With transition-state theory on r2SCAN+rVV10, we obtain for the reaction O-H* + HfCl4 → O-HfCl3* + HCl at a full inhibitor layer of aniline (bound by aniline → C6H6N* + H*; 1.4 per nm²), less one molecule per cell, on a-SiO₂ in the dried state (surface concentration of free OH: 1.4/nm²) with Si sites that are strained and exposed (1.45 nm² supercell, gas pressure 10 Pa) (remark: not checked against measurements; one patch of a glass that a learned potential made; the slab has a lower form; with estimated vibrations) a common logarithm of the net per-site reaction rate in s⁻¹ at 150 °C, competition from other reactions ignored of -2.0, a common logarithm of the net per-site reaction rate in s⁻¹ at 250 °C, competition from other reactions ignored of 0.5 and a common logarithm of the net per-site reaction rate in s⁻¹ at 350 °C, competition from other reactions ignored of 0.6. Calculations on the reaction Mo(MeCp)(CO)2(NO) → Mo(MeCp)(CO)(NO)* + CO (Mo(MeCp)(CO)2(NO) = dicarbonyl(methylcyclopentadienyl)(nitrosyl)molybdenum) at a full inhibitor layer of acetic acid (bound by AcOH + NH2* → C2H3O2* + NH3; 4.3 per nm²), less one molecule per cell, on a-Si₃N₄ with 4.3 NH₂/nm² and 4.3 NH/nm² (1.16 nm² supercell, gas pressure 10 Pa) with transition-state theory on HSE06-D3(BJ)//r2SCAN+rVV10 (remark: not checked against measurements; its edge-sharing tetrahedra may be unusually reactive; one patch of a glass that a learned potential made; the slab has a lower form; with estimated vibrations) yield a common logarithm of the net per-site reaction rate in s⁻¹ at 150 °C, competition from other reactions ignored of -15.6, a common logarithm of the net per-site reaction rate in s⁻¹ at 250 °C, competition from other reactions ignored of -13.0 and a common logarithm of the net per-site reaction rate in s⁻¹ at 350 °C, competition from other reactions ignored of -11.2. With transition-state theory on r2SCAN+rVV10, we obtain for the reaction Mo(NMe2)4 → C8H23MoN4* + H* (by C-H scission; Mo(NMe2)4 = tetrakis(dimethylamido)molybdenum) at a full inhibitor layer of acetylacetone (enol) (bound by Hacac → C5H7O2* + ½ H2; 2.7 per nm²), less one molecule per cell, on clean (110) surface of tungsten (1.48 nm² supercell, gas pressure 10 Pa) (remark: not checked against measurements; an unconfirmed saddle; assumes that the H is carried off; with estimated vibrations) a common logarithm of the net per-site reaction rate in s⁻¹ at 150 °C, competition from other reactions ignored of -0.1, a common logarithm of the net per-site reaction rate in s⁻¹ at 250 °C, competition from other reactions ignored of -1.3 and a common logarithm of the net per-site reaction rate in s⁻¹ at 350 °C, competition from other reactions ignored of -2.0. With transition-state theory on r2SCAN+rVV10, we obtain for the reaction MoO2Cl2 → MoO2Cl* + Cl* on Ru(0001), with a full layer of H in fcc hollows (1.01 nm² cell, gas at 10 Pa) (remark: this method missed its lab check on sticking probabilities; a lower path may exist; another reaction may be faster; the product can fall back, so it assumes a further step that takes 1 s) a common logarithm of the net per-site reaction rate in s⁻¹ at 150 °C, competition from other reactions ignored of -9.4, a common logarithm of the net per-site reaction rate in s⁻¹ at 250 °C, competition from other reactions ignored of -10.1, a common logarithm of the net per-site reaction rate in s⁻¹ at 350 °C, competition from other reactions ignored of -10.6 and a common logarithm of the net per-site reaction rate in s⁻¹ at 450 °C, competition from other reactions ignored of -10.9. Calculations on the reaction BuSH → SBu* + H* (by S-H scission; BuSH = butanethiol) on a-HfO₂ with 6.7 F/nm² (1.19 nm² supercell, gas pressure 10 Pa) with transition-state theory on HSE06-D3(BJ)//r2SCAN+rVV10 (remark: r2SCAN+rVV10 missed its lab check on sticking probabilities; includes a rearrangement of the surface; one patch of a glass that a learned potential made; the product can fall back, so it assumes a further step that takes 1 s; the slab has a lower form; with estimated vibrations) yield a common logarithm of the net per-site reaction rate in s⁻¹ at 150 °C, competition from other reactions ignored of -9.4, a common logarithm of the net per-site reaction rate in s⁻¹ at 250 °C, competition from other reactions ignored of -8.2, a common logarithm of the net per-site reaction rate in s⁻¹ at 350 °C, competition from other reactions ignored of -9.0 and a common logarithm of the net per-site reaction rate in s⁻¹ at 450 °C, competition from other reactions ignored of -9.7.